- GeSi4C5 in P3m1, #156, Ga atom occupying a Si lattice site (site 2 of 4), 1 in 16: GFN1-xTB (tight binding) theoretical widest gap near the Fermi level 2.102 eV, theoretical gap between filled and empty levels 0.000 eV